Computed values

A (010) slab of monoclinic LaCoAl (P2₁/c) (8.8 Å film) was studied in SCAN+rVV10, where its electron work function equals 3.31 eV.
Within BEEF-vdW, a (110) slab of tetragonal Ba₂SrMg (P4mm) (6.0 Å film) is found to have an electron work function of 2.60 eV.
The (100) surface of RhZn8 (I4/mmm) (8.2 Å film) was studied in DFT (r2SCAN), where its electron work function equals 3.94 eV.
The (100) surface of TiAgIn (C2/m) (14.3 Å film) was studied in hybrid DFT (HSE06), where its electron work function equals 4.06 eV.
Within DFT (LDA), a (010) slab of orthorhombic YRhGa (Pnma) (4.3 Å film) is found to have an electron work function of 3.37 eV.
A (001) thin film of MgPd₂As (about 8 Å thick (on the ordered crystal's own axes), with In for the outermost Mg) was studied in HSE12s, where its electron work function equals 4.73 eV.
Within SCAN+rVV10, a (001) slab of tetragonal Ta₂MoO₆ (P4₂/mnm) (12.8 Å film) is found to have an electron work function of 3.87 eV.
A (101̄0) slab of trigonal BaLa₂Se₃ (P3̄m1) (15.0 Å film) was studied in DFT-PBEsol, where its electron work function equals 3.29 eV.
Within hybrid DFT (HSE06), a (101̄0) slab of hexagonal Pd₃Ni₃Ge₂Si (P6̄2m) (5.4 Å film) is found to have an electron work function of 4.56 eV.
A neutral S vacancy (next to 2 Ta and 1 Zr) in a sheet of Zr2TaS6 (27-atom cell) was studied in r2SCAN+SOC, where its electron work function equals 5.26 eV.
A (112̄0) thin film of SrAgCu (about 11 Å thick) was studied in DFT (r2SCAN), where its electron work function equals 3.11 eV.
Within DFT-PBEsol, a (110) slab of tetragonal Ni₄Si (I4/m) (15.3 Å film) is found to have an electron work function of 4.61 eV.
The (11-20) surface of ScZn2 (P6/mmm) (4.3 Å film) was studied in DFT (r2SCAN), where its electron work function equals 3.92 eV.
Within DFT-PBEsol, the (110) surface of Ta8Ru (I4/mmm) (6.9 Å film) is found to have an electron work function of 4.92 eV.
Within hybrid DFT (HSE06), a (001) slab of orthorhombic iron monoaluminide (FeAl) (Imma) (12.2 Å film) is found to have an electron work function of 4.36 eV.
A (100) slab of tetragonal NiBi₄ (P4/nbm) (13.0 Å film) was studied in hybrid DFT (HSE06), where its electron work function equals 3.93 eV.
A (311) slab of purple gold (AuAl₂) (12.7 Å film) was studied in DFT (r2SCAN), where its electron work function equals 4.68 eV.
Within hybrid DFT (HSE06), a (112̄0) slab of trigonal Au₂Cu₂Sn₃Bi (P3m1) (4.3 Å film) is found to have an electron work function of 4.45 eV.
The (0001) surface of Mo2Cr (P-3m1) (7.9 Å film) was studied in SOGGA, where its electron work function equals 3.96 eV.
A (001) thin film of Pt₂SnBi (about 15 Å thick ({10-10} on the underlying hexagonal axes)) was studied in optB88-vdW, where its electron work function equals 4.23 eV.
Within hybrid DFT (HSE06), a (110) slab of tetragonal Ti₂NbSb (P4/mmm) (7.3 Å film) is found to have an electron work function of 4.23 eV.
Within HISS, a (101̄0) thin film of Pd₄Cu₃Ga₂ (about 7 Å thick (on the ordered crystal's own axes), with Zn for the outermost Cu) is found to have an electron work function of 4.48 eV.
A (101̄0) slab of trigonal NbMoCo₄ (P3̄m1) (12.1 Å film) was studied in HSEsol (remark: doubtful), where its electron work function equals 4.32 eV.
Within hybrid DFT (HSE06), a (111) slab of cubic Co₆BSn₂ (Fm3̄m) (12.9 Å film) (remark: doubtful) is found to have an electron work function of 4.24 eV.